Computed values

Q: What does rigid-ion Morse (force field) give for Zr4TiSn3O16 [Pmm2] (remark: doubtful: the cell and its end members may not have kept one structure)?
A: The alloy formation enthalpy from the Pmma parent compounds ZrTiO4 and ZrSnO4 is -1.360 meV atom⁻¹.